When trigonal Zn5MgS4Se2 (P3m1) is calculated with DD-PBE0, the calculated max. energy gap near E_F is 2.861 eV and the calculated electronic gap between occupied and empty levels is 2.861 eV.
We ran hybrid DFT (HSE06) on Rb2CaThSe4 (P2/m) and found that its calculated max. energy gap near E_F is 2.781 eV and its calculated electronic gap between occupied and empty levels is 2.781 eV.